Simulation summary

## GeSbTe3 (R-3)
r2SCAN+rVV10 results
mean atomic volume: 32.7 A^3/atom